We ran r2SCAN on Y$_{2}$ZnSi$_{2}$ (C2/m) and found that its Y 4d partial density of states at the Fermi level per eV per Y atom is 0.91, its Zn 3d partial density of states at the Fermi level per eV per Zn atom is 0.018 and its Si 3p partial density of states at the Fermi level per eV per Si atom is 0.25.
When ScHf$_{2}$ZrP$_{4}$ (P2/m) is calculated with r2SCAN, the Sc 3d partial density of states at the Fermi level per eV per Sc atom is 0.42, the Hf 5d partial density of states at the Fermi level per eV per Hf atom is 0.59, the Zr 4d partial density of states at the Fermi level per eV per Zr atom is 0.76 and the P 3p partial density of states at the Fermi level per eV per P atom is 0.11.
We ran r2SCAN on AuZn2Ga8 (C2/m) and found that its Au 5d partial density of states at the Fermi level per eV per Au atom is 0.076, its Zn 3d partial density of states at the Fermi level per eV per Zn atom is 0.008, its Ga 4s partial density of states at the Fermi level per eV per Ga atom is 0.074 and its Ga 4p partial density of states at the Fermi level per eV per Ga atom is 0.26.
When Mg$_{2}$AgBi (P4/mmm) is calculated with r2SCAN, the Ag 4d partial density of states at the Fermi level per eV per Ag atom is 0.028, the Bi 6s partial density of states at the Fermi level per eV per Bi atom is 0.020 and the Bi 6p partial density of states at the Fermi level per eV per Bi atom is 0.49.
When YHfRh$_{2}$ (P4/mmm) is calculated with r2SCAN, the Y 4d partial density of states at the Fermi level per eV per Y atom is 0.32, the Hf 5d partial density of states at the Fermi level per eV per Hf atom is 0.73 and the Rh 4d partial density of states at the Fermi level per eV per Rh atom is 0.54.
We ran r2SCAN on MnRhAs (P$\bar{6}$2m) and found that its Mn 3d partial density of states at the Fermi level per eV per Mn atom is 0.43, its Rh 4d partial density of states at the Fermi level per eV per Rh atom is 0.67, its As 4s partial density of states at the Fermi level per eV per As atom is 0.037 and its As 4p partial density of states at the Fermi level per eV per As atom is 0.38.
We ran r2SCAN on ScPt$_{2}$Si$_{3}$ (C2/m) and found that its Sc 3d partial density of states at the Fermi level per eV per Sc atom is 0.64, its Pt 5d partial density of states at the Fermi level per eV per Pt atom is 0.35 and its Si 3p partial density of states at the Fermi level per eV per Si atom is 0.24.
We ran r2SCAN on HoAu (Pm$\bar{3}$m) and found that its Ho 5d partial density of states at the Fermi level per eV per Ho atom is 0.57 and its Au 5d partial density of states at the Fermi level per eV per Au atom is 0.073.
When Ba$_{3}$Ag$_{3}$Sn (C2/m) is calculated with r2SCAN, the Ba 5d partial density of states at the Fermi level per eV per Ba atom is 0.59, the Ag 4d partial density of states at the Fermi level per eV per Ag atom is 0.027, the Sn 5s partial density of states at the Fermi level per eV per Sn atom is 0.022 and the Sn 5p partial density of states at the Fermi level per eV per Sn atom is 0.60.
We ran r2SCAN on Pd$_{8}$Te$_{2}$Se (C2/m) and found that its Pd 4d partial density of states at the Fermi level per eV per Pd atom is 0.34, its Te 5s partial density of states at the Fermi level per eV per Te atom is 0.12, its Te 5p partial density of states at the Fermi level per eV per Te atom is 0.38 and its Se 4p partial density of states at the Fermi level per eV per Se atom is 0.51.
We ran r2SCAN on LaCo$_{3}$Sn$_{2}$ (P6$_{3}$/mmc) and found that its La 5d partial density of states at the Fermi level per eV per La atom is 0.82, its La 4f partial density of states at the Fermi level per eV per La atom is 0.092, its Co 3d partial density of states at the Fermi level per eV per Co atom is 0.94, its Sn 5s partial density of states at the Fermi level per eV per Sn atom is 0.024 and its Sn 5p partial density of states at the Fermi level per eV per Sn atom is 0.27.
When La$_{2}$In$_{3}$ (P4/mbm) is calculated with r2SCAN, the La 5d partial density of states at the Fermi level per eV per La atom is 0.87, the La 4f partial density of states at the Fermi level per eV per La atom is 0.085, the In 5s partial density of states at the Fermi level per eV per In atom is 0.048 and the In 5p partial density of states at the Fermi level per eV per In atom is 0.33.
When ordered Ta$_{0.4375}$Nb$_{0.5625}$ (Pm$\bar{3}$m) is calculated with r2SCAN, the Ta 5d partial density of states at the Fermi level per eV per Ta atom is 1.11 and the Nb 4d partial density of states at the Fermi level per eV per Nb atom is 1.16.
We ran r2SCAN on HoRuGa3 (Pm-3m) and found that its Ho 5d partial density of states at the Fermi level per eV per Ho atom is 0.32, its Ru 4d partial density of states at the Fermi level per eV per Ru atom is 0.61, its Ga 4s partial density of states at the Fermi level per eV per Ga atom is 0.036 and its Ga 4p partial density of states at the Fermi level per eV per Ga atom is 0.17.
When Sr$_{3}$In$_{3}$Ga$_{2}$ (Cmcm) is calculated with r2SCAN, the Sr 4d partial density of states at the Fermi level per eV per Sr atom is 0.24, the In 5s partial density of states at the Fermi level per eV per In atom is 0.028, the In 5p partial density of states at the Fermi level per eV per In atom is 0.25, the Ga 4s partial density of states at the Fermi level per eV per Ga atom is 0.019 and the Ga 4p partial density of states at the Fermi level per eV per Ga atom is 0.18.
We ran r2SCAN on La$_{2}$AgAu$_{3}$Sn$_{4}$ (P$\bar{4}$m2) and found that its La 5d partial density of states at the Fermi level per eV per La atom is 0.65, its La 4f partial density of states at the Fermi level per eV per La atom is 0.13, its Ag 4d partial density of states at the Fermi level per eV per Ag atom is 0.069, its Au 5d partial density of states at the Fermi level per eV per Au atom is 0.11, its Sn 5s partial density of states at the Fermi level per eV per Sn atom is 0.053 and its Sn 5p partial density of states at the Fermi level per eV per Sn atom is 0.39.
When CaAg$_{4}$Ge$_{2}$ (Cmmm) is calculated with r2SCAN, the Ca 3d partial density of states at the Fermi level per eV per Ca atom is 0.25, the Ag 4d partial density of states at the Fermi level per eV per Ag atom is 0.056, the Ge 4s partial density of states at the Fermi level per eV per Ge atom is 0.062 and the Ge 4p partial density of states at the Fermi level per eV per Ge atom is 0.43.
We ran r2SCAN on DyBe$_{13}$ (Fm$\bar{3}$c) and found that its Dy 5d partial density of states at the Fermi level per eV per Dy atom is 0.57.
We ran r2SCAN on K3Hg4F12 (Im-3) and found that its Hg 5d partial density of states at the Fermi level per eV per Hg atom is 0.51 and its F 2p partial density of states at the Fermi level per eV per F atom is 0.30.
When Hf$_{4}$NiC$_{2}$ (Cmcm) is calculated with r2SCAN, the Hf 5d partial density of states at the Fermi level per eV per Hf atom is 0.47, the Ni 3d partial density of states at the Fermi level per eV per Ni atom is 0.43 and the C 2p partial density of states at the Fermi level per eV per C atom is 0.087.
When ScHfRuRh (P4mm) is calculated with r2SCAN, the Sc 3d partial density of states at the Fermi level per eV per Sc atom is 0.23, the Hf 5d partial density of states at the Fermi level per eV per Hf atom is 0.23, the Ru 4d partial density of states at the Fermi level per eV per Ru atom is 0.099 and the Rh 4d partial density of states at the Fermi level per eV per Rh atom is 0.31.
We ran r2SCAN on Sc$_{6}$AsSe$_{3}$ (P2$_{1}$/m) and found that its Sc 3d partial density of states at the Fermi level per eV per Sc atom is 0.74, its As 4s partial density of states at the Fermi level per eV per As atom is 0.006, its As 4p partial density of states at the Fermi level per eV per As atom is 0.049 and its Se 4p partial density of states at the Fermi level per eV per Se atom is 0.039.
We ran r2SCAN+rVV10 on 1T-vanadium disulfide and found that its V 3d partial density of states at the Fermi level per eV per V atom is 0.38 and its S 3p partial density of states at the Fermi level per eV per S atom is 0.030.
We ran r2SCAN on ordered Hf$_{0.5}$Zr$_{2.5}$In$_{2}$ (P4/mmm) and found that its Hf 5d partial density of states at the Fermi level per eV per Hf atom is 0.51, its Zr 4d partial density of states at the Fermi level per eV per Zr atom is 0.97, its In 5s partial density of states at the Fermi level per eV per In atom is 0.023 and its In 5p partial density of states at the Fermi level per eV per In atom is 0.24.